First-principles data

formula	symmetry	functional	remark	energy of mixing from Sr2CuO3 and Sr2CuS3 in the Immm structure [meV/atom]
CuSr2SO2	#71	MACE-MPA-0 (machine-learned potential)	doubtful: the cell and its end members may not have kept one structure	193.0